With HSE06 on r²SCAN geometries, we obtain for an O atom (bonded to 1 In, 1 Ga and 2 Zn; 3.95 Å from the defect) at interstitial H (charge +1; as a hydroxyl; nearest metals Zn at 2.6 Å, In at 2.6 Å, In at 2.6 Å, Zn at 3.0 Å and Ga at 3.0 Å) in a-InGaZnO (In:Ga:Zn = 2:1:1) (remark: such values missed their lab check; a learned potential made the glass) a quadrupole coupling C_Q of ¹⁷O of -1.78 MHz. With LAK on r²SCAN geometries, we obtain for an O atom (bonded to 4 In; 2.10 Å from the defect) at an O vacancy (charge +2; the missing O was bonded to 3 In and 1 Zn; nearest metals Zn at 1.9 Å, In at 1.9 Å, In at 2.6 Å, In at 2.9 Å and In at 3.0 Å) in amorphous In-Ga-Zn oxide (In:Ga:Zn = 3:1:2) (remark: such values missed their lab check; a learned potential made the glass) a quadrupole coupling C_Q of ¹⁷O of 2.72 MHz. With HSE06 on r²SCAN geometries, we obtain for an O atom (bonded to 4 Ga at 1.93 to 2.10 Å) in Ga₂O₃ in the amorphous state (defect-free, melt-quenched sample 3) (remark: such values missed their lab check; a learned potential made the glass) a quadrupole coupling C_Q of ¹⁷O of 3.55 MHz. With LAK on r²SCAN geometries, we obtain for an O atom (bonded to 1 In and 3 Zn; 3.79 Å from the defect) at an O vacancy holding one H (charge +1; as H on metal; the missing O was bonded to 1 In and 3 Zn; nearest metals Zn at 1.8 Å, Zn at 2.0 Å, In at 2.2 Å, Zn at 2.6 Å and Ga at 3.3 Å) in InGaZnO₄ in the amorphous state (remark: such values missed their lab check; a learned potential made the glass; the sign means little, as η is near 1) a quadrupole coupling C_Q of ¹⁷O of -2.26 MHz. With LAK on r²SCAN geometries, we obtain for an O atom (bonded to 3 In and 1 Zn; to 3 In without the defect; 2.90 Å from the defect) at an O vacancy (charge 0; the missing O was bonded to 3 In and 1 Ga; nearest metals In at 1.4 Å, Ga at 2.1 Å, In at 2.3 Å, In at 2.6 Å and Zn at 3.3 Å) in a-InGaZnO (In:Ga:Zn = 3:2:1) (remark: such values missed their lab check; a learned potential made the glass; it may ionize in a larger cell; the sign means little, as η is near 1) a quadrupole coupling C_Q of ¹⁷O of 2.58 MHz. Calculations on an O atom (bonded to 3 In; 3.94 Å from the defect) at interstitial H (charge +1; as a hydroxyl; nearest metals Ga at 2.4 Å, In at 2.4 Å, In at 2.7 Å, Zn at 2.8 Å and Zn at 3.0 Å) in a-InGaZnO (In:Ga:Zn = 2:1:2) with HSE06 on r²SCAN geometries (remark: such values missed their lab check; a learned potential made the glass) yield a quadrupole coupling C_Q of ¹⁷O of 5.35 MHz. With LAK on r²SCAN geometries, we obtain for an O atom (bonded to 2 Ga and 1 Zn; 3.58 Å from the defect) at interstitial H (charge -1; as a hydroxyl; nearest metals Zn at 2.3 Å, Ga at 2.3 Å, Ga at 2.5 Å, Ga at 3.2 Å and Zn at 3.3 Å) in amorphous Ga-Zn oxide (Ga:Zn = 1:1) (remark: such values missed their lab check; a learned potential made the glass; it may ionize in a larger cell; metals trap two of the electrons, and in HSE06 such forms are almost never as stable as charge +1; includes a lasting rearrangement of the glass) a quadrupole coupling C_Q of ¹⁷O of 3.26 MHz. With DFT (r2SCAN), we obtain for an O atom (bonded to 1 In, 1 Ga and 1 Zn at 1.82 to 2.08 Å) in a-InGaZnO (In:Ga:Zn = 1:3:6) (defect-free, melt-quenched sample 2) (remark: such values missed their lab check; a learned potential made the glass) a quadrupole coupling C_Q of ¹⁷O of 5.27 MHz and a field-gradient asymmetry η of 0.42. With DFT (r2SCAN), we obtain for an O atom (bonded to 4 In; 2.44 Å from the defect) at an O vacancy holding two H (charge 0; as two H on metals; the missing O was bonded to 4 In; nearest metals In at 2.1 Å, In at 2.2 Å, In at 2.7 Å, In at 3.0 Å and In at 3.5 Å) in amorphous indium-zinc oxide (2:1 In:Zn) (remark: such values missed their lab check; a learned potential made the glass; the structure isn't a minimum in HSE06) a quadrupole coupling C_Q of ¹⁷O of -2.20 MHz and a field-gradient asymmetry η of 0.74. Calculations on an O atom (of a hydroxyl; neighbours Zn at 2.05 Å (which has 4 O), In at 2.37 Å (5 O), In at 2.41 Å (6 O); H at 0.970 Å; 0.97 Å from the defect) at interstitial H (charge -1; as a hydroxyl; nearest metals Zn at 2.4 Å, Zn at 2.5 Å, In at 2.6 Å, In at 2.6 Å and In at 3.1 Å) in a-InGaZnO (In:Ga:Zn = 5:1:6) with LAK on r²SCAN geometries (remark: such values missed their lab check; a learned potential made the glass; it may ionize in a larger cell; metals trap two of the electrons, and in HSE06 such forms are almost never as stable as charge +1; includes a lasting rearrangement of the glass) yield a quadrupole coupling C_Q of ¹⁷O of -6.75 MHz and a field-gradient asymmetry η of 0.38. Calculations on an O atom (bonded to 4 In at 2.09 to 2.28 Å) in amorphous indium-gallium oxide (2:1 In:Ga) (defect-free, melt-quenched sample 1) with HSE06 on r²SCAN geometries (remark: such values missed their lab check; a learned potential made the glass) yield a quadrupole coupling C_Q of ¹⁷O of 2.15 MHz. With DFT (r2SCAN), we obtain for an O atom (neighbours Ga at 1.84 Å (which has 4 O), Zn at 1.94 Å (4 O), Zn at 1.94 Å (4 O); 2.58 Å from the defect) at an O vacancy holding one H (charge -1; as H on metal; the missing O was bonded to 1 In and 2 Zn; nearest metals Zn at 1.9 Å, Zn at 2.3 Å, Zn at 2.9 Å, In at 2.9 Å and Zn at 3.3 Å) in a-InGaZnO (In:Ga:Zn = 1:1:2) (remark: such values missed their lab check; a learned potential made the glass; it may ionize in a larger cell; metals trap two of the electrons, and in HSE06 such forms are almost never as stable as charge +1; includes a lasting rearrangement of the glass) a quadrupole coupling C_Q of ¹⁷O of 4.26 MHz and a field-gradient asymmetry η of 0.52.